[r2SCAN+rVV10] uncovered (0001) face of ruthenium, surface Ru atom (bonded to 9 Ru, and to S of the adsorbate; level with the adsorbate-free surface's top heavy atom; one of 2 alike) beside the adsorbed product of the step EtSH → SEt* + H* (EtSH dissociates at a bond to H), adsorbed at a surface density of 0.99 × 10¹⁴ per cm² (remark: the product may have lower forms): shortest bond length Ru-Ru = 2.59 Å, longest bond length Ru-Ru = 2.82 Å, bond length Ru-S (to the adsorbate) = 2.28 Å
[HSE06 at r2SCAN's lattice] β-Si3N4 in P63/m, P on Si's site next to P on Si's site, charge -2, C1 symmetry, local vibrational mode: the 3rd highest of 4 found about its light atoms, in a phonon gap (remark: its lab check passed, but had no case like this; further local modes may be missing): harmonic wavenumber = 805 cm-1